DFT results

Crystal, System, Theory, Remark, C_Q(⁷¹Ga) [MHz]
a-InGaZnO4, "Ga atom (bonded to 5 O; 3.99 Å from the defect) at an O vacancy holding two H (charge 0; as two H on metals; the missing O was bonded to 1 Ga and 3 Zn; nearest metals Zn at 1.7 Å, Zn at 1.9 Å, Zn at 2.5 Å, Ga at 3.1 Å and In at 3.4 Å)", LAK on r²SCAN geometries, such values missed their lab check; a learned potential made the glass, 11.3